{"formula": "tetragonal YZnAsO", "sg": "P4/nmm, #129", "case": "Zr substituting for Y", "xc": "r2SCAN with HSE06 band edges", "remark": "further charges may be stable", "ε(+/0) − E_v [eV]": 1.14, "donor ionization energy (+/0) [eV]": 0.66}
{"formula": "Co3Al2Si", "sg": "P4/mmm", "case": "(001) surface, ending in Co over Si", "xc": "DFT (r2SCAN)", "work function [eV]": 4.38}
{"formula": "CsCdBr3", "sg": "P63/mmc", "case": "O on Br's site, in the growth that favours it most", "xc": "r2SCAN+rVV10 with HSE06 band edges", "E_form (E_F at midgap) [eV]": 1.89}
{"formula": "Ce2SiBr2", "sg": "R-3m", "xc": "hybrid DFT (HSE06)", "calculated E_g (monolayer) [eV]": 0.71}
{"formula": "(10-11) hexagonal BaPdAs surface", "sg": "P-6m2, #187", "case": "Pd-terminated, with Ba beneath and, on the other side, As-terminated, with Ba beneath", "xc": "r2SCAN+rVV10", "γ_avg [J m-2]": 0.85, "average of the principal surface stresses (mean of both faces, tension positive) [N/m]": 0.5}
{"formula": "(103) stannite Ag2CdSnSe4 surface", "case": "Ag-terminated, with Se beneath, from the bulk band edges", "xc": "hybrid DFT (HSE06)", "E_vac − E_VBM [eV]": 5.80}
{"formula": "Ti5Si2C3", "sg": "R-3m", "case": "(10-11) surface, ending in Si over Ti, Ti, C, C and Ti", "xc": "DFT (r2SCAN)", "work function [eV]": 4.08}
{"formula": "(111) double perovskite NiMnIn2O6 surface", "case": "terminated by 3 O, with O beneath", "xc": "r2SCAN+U", "Δz of surface O (positive away from the slab center) [Å]": -0.09}
{"formula": "TiPt5Ga", "sg": "P4/mmm", "case": "(101) surface, ending in Pt over Pt and Pt", "xc": "DFT (r2SCAN)", "work function [eV]": 4.89}
{"formula": "(0001) rhombohedral Ba2Ta15O32 surface", "sg": "R-3, #148", "case": "terminated by a half layer of Ta, with Ba beneath", "xc": "DFT (r2SCAN)", "Δz of surface Ta (positive away from the slab center) [Å]": -0.63}
{"formula": "hexagonal ordered Sr0.5Ca0.5P", "sg": "P-62m, #189", "case": "S substituting for P, Wyckoff site 4h, x = 1/3, y = 2/3, z = 0.31, optimal growth conditions for forming this defect", "xc": "r2SCAN+rVV10 with HSE06 band edges", "E_form (E_F at midgap) [eV]": 1.32}
{"formula": "LiNb0.125Ta0.875O3", "sg": "R3c", "case": "random alloy", "xc": "DFT (r2SCAN)", "energy of mixing [meV/atom]": 0.6, "ΔH_mix/[x(1 − x)] [eV per shared site]": 0.025, "mass density [g cm⁻³]": 7.10, "volume in excess of the Vegard's law prediction [%]": 0.0}
{"formula": "In2Se5", "sg": "C2/m", "case": "(11-2) surface, ending in Se over In, from the bulk band edges", "xc": "r2SCAN+rVV10", "EA [eV]": 4.45}
{"formula": "KDyS2", "sg": "R-3m", "case": "Co on Dy's site", "xc": "r2SCAN+rVV10 with HSE06 band edges", "remark": "further charges may be stable; 4f levels left out", "ε(-/2-) − E_v [eV]": 2.69, "E_c − ε(-/2-) [eV]": 0.52}
{"formula": "(-112) triclinic Y11Nb3O24 surface", "sg": "P1, #1", "case": "O-terminated, with 3 O beneath, from the bulk band edges", "xc": "hybrid DFT (HSE06)", "E_vac − E_VBM [eV]": 7.18}
{"formula": "(21-34) rhombohedral La3MoO6 surface", "sg": "R-3, #148", "case": "LaO-terminated, with LaO and O beneath, from the bulk band edges", "xc": "hybrid DFT (HSE06)", "EA [eV]": 0.18}